Simulation summary

L12 Pt3Mn (111) (space group Pm-3m, no. 221), 4.5-Å-thick slab by r²SCAN → largest spin moment on one atom 4.265 μB
CuAu-ordered Ga2SbAs (space group P-4m2) by PBEsol0 → calculated widest gap near the Fermi level 0.862 eV, calculated gap between filled and empty levels 0.862 eV; vs experimental value: GaAs0.5Sb0.5 (alloy, F-43m): band gap = 0.81 eV
Pt2GeSi (space group P21/m), (010) surface, 3.6 Å film by GGA-PBE (remark: doubtful) → density of states at the Fermi level 0.752 states/eV per atom
Mg1 N4 Si2 Zn1 (space group Pc, no. 7) by r²SCAN (remark: doubtful: it includes the strain energy of another functional's geometry) → formation energy -1.22 eV per atom
hexagonal indium(III) nitride (11-20), 7.2-Å-thick slab by PET-OMat-S (machine-learned potential) → surface energy 1.26 J/m²
Sn2SiS4 (space group P21/c) by rev-vdW-DF2 → lattice constant a 8.210 Å, lattice constant b 8.249 Å, lattice constant c 11.16 Å, β of the conventional cell 116.6 °
W (space group Im-3m) by LDA → density of states within about 0.2 eV of the Fermi level 0.474 states/eV per atom, mean Fermi velocity 7.908 10⁵ m/s
C15 CsBi2, neutral vacant cesium site, supercell size: 24 atoms by GGA-PBEsol (remark: doubtful) → density of states within about 0.4 eV of the Fermi level 0.361 states/eV per atom
AgNO2 (silver nitrite) (space group Imm2, no. 44) by PBE0@PBE → calculated band gap 3.49 eV
Cr2 F8 Li1 Na1 (space group Immm, no. 71) by r²SCAN (remark: doubtful) → hole mass (harmonic mean over directions) 5.836 m_e
Al1 As5 Ga1 In3 (space group Cm, no. 8), neutral indium on the arsenic site (next to 3 Al and 1 In), supercell size: 30 atoms by LDA → calculated gap between filled and empty levels 0.000 eV
bcc indium (001), 9.3-Å-thick slab by r²SCAN (remark: doubtful) → density of states within about 0.2 eV of the Fermi level 0.415 states/eV per atom
Pb3 Se1 Te2 (110) (space group I4/mmm, no. 139), 12.7-Å-thick slab by PBE+rVV10L → ionization energy 4.55 eV
Ga2 In1 O6 Sc1 (10-10) (space group P-3m1, no. 164), 5.7-Å-thick slab by PBE+rVV10L (remark: doubtful: it includes the strain energy of another functional's geometry) → surface energy 0.94 J/m²
Hf3 S1 Se2 Te3 (space group P3m1, no. 156) by r2SCAN+D3(BJ) → formation energy -1.31 eV per atom
Cl1 Cu1 Te2 (space group P21/c, no. 14) by PBE+D4 → calculated band gap 0.50 eV; vs experimental value: optical gap = 1.2 eV (single crystal, 298 K, spectral reflectance)
CoNiAl (space group P3m1), neutral Ni vacancy, 27-atom cell by GGA-PBEsol (remark: doubtful) → net spin moment of the cell 11.04 μB
Ge1 Si1 Sn2 (space group P3m1, no. 156), neutral silicon on the tin site (next to 3 Ge and 1 Si), 32-atom host supercell, chemical potentials taken from the elemental phases by r²SCAN → formation energy 0.14 eV
In3 Te4 (space group R-3m, no. 166), two-dimensional crystal, N = 2 layers by PBE+D3(BJ) → mean distance to the nearest neighbour 2.943 Å, height between the outermost atoms 23.94 Å, mean spacing of the layers 13.37 Å
In1 N3 Sc2 (10-10) (space group P-3m1, no. 164), 11.2-Å-thick slab by rev-vdW-DF2 → calculated smallest direct gap 0.283 eV
InGaPAs (space group P3m1) by GGA-PBE → volume 25.1 Å³ per atom
FeB-type lanthanum monosilicide, neutral vacant lanthanum site, supercell size: 32 atoms by BLYP → density of states within about 0.4 eV of the Fermi level 0.801 states/eV per atom
Bi1 Sb3 Se2 Te4 (space group Pm, no. 6), two-dimensional crystal, 1 layer thick by HSE06@PBE → calculated band gap 1.33 eV
Hf3 O8 Zr1 (space group Pmmm, no. 47), neutral vacant oxygen site (site 4 of 4), 24-atom host supercell, chemical potentials taken from the elemental phases by SCAN (remark: doubtful: it includes the strain energy of another functional's geometry) → formation energy 7.51 eV